low-density non-crystalline InGaZnO$_{4}$ (mass density 4.75 g/cm³), O atom (neighbours Ga at 1.80 Å (which has 4 O), In at 2.17 Å (5 O), In at 2.29 Å (5 O)), quenched sample no. 6, free of defects, convolved with a 1 eV broadening function, energies calibrated on the observed peak of ZnO by r²SCAN with a full core hole (remark: such values missed their lab check; a learned potential made the glass) -> onset of the O K-edge absorption (where the cross-section reaches 0.25 Mb) 531.15 eV, centroid of the O K-edge absorption (over 528 to 548 eV) 538.39 eV, peak energy of the O K-edge absorption (1st of 3 peaks) 532.7 eV, peak energy of the O K-edge absorption (2nd of 3 peaks) 538.7 eV, peak energy of the O K-edge absorption (3rd of 3 peaks) 543.8 eV